DFT results

Within HSE06@PBE, indium gallium sulfide (InGaS2) (R3m, rhombohedral) is found to have a theoretical band gap of 1.64 eV.
zirconia (P42/nmc, tetragonal) was studied in MS2, where its theoretical band gap equals 4.43 eV. Measurements on ZrO2 (P42/nmc) find a band gap of 5.8 eV (tetragonal).